Computed values

wurtzite ZnO (space group P63mc), Ag on Zn's site next to interstitial H, charge +1, spin 1/2, about Cs symmetry by HSE06 (remark: sensitive to the k-mesh) → net spin magnetization summed over all Ag sites 0.39 electrons, net spin magnetization summed over all H sites -0.01 electrons, net spin magnetization summed over all O sites 0.60 electrons, net spin magnetization summed over all Zn sites 0.02 electrons